Calculated properties

formula, symmetry, theory, highest infrared-active longitudinal optical mode frequency [cm^-1]
monoclinic LiErP4O12, C2/c, r²SCAN, 1340
orthorhombic Ag2SiTe3, Cmc21, r2SCAN and r2SCAN+rVV10, 378
orthorhombic SrCa2WN4, Pmn21, r²SCAN, 894
YCuMgSe3, P21/m, r²SCAN, 278
trigonal Mg2NiO3, P-3m1, r2SCAN+U and HSE06, 701
monoclinic Cd2Zn2Te3Se, C2, r2SCAN and r2SCAN+rVV10, 219
monoclinic InCl3, C2/m, r2SCAN and r2SCAN+rVV10, 301
tetragonal La2MoO6, I41/acd, r²SCAN, 916
tetragonal Ge3O4, P42/mbc, r²SCAN, 680
monoclinic Fe2Se3S, Pm, r²SCAN, 395
tetragonal Ce2O2Te, I4/mmm, r2SCAN+U and HSE06, 530
hexagonal Mg2Co3O8, P63mc, r2SCAN+U and HSE06, 766